First-principles data

compound  space group  system  method  DOS near E_F (about ±0.4 eV) [states/eV per atom]  spin polarization near the Fermi level [%]  largest local spin magnetic moment μ_spin [μB]
Cr₃GeC  Cmcm  In_Ge center, 1/6 substitution  GGA-PBEsol  1.029  1.78  0.743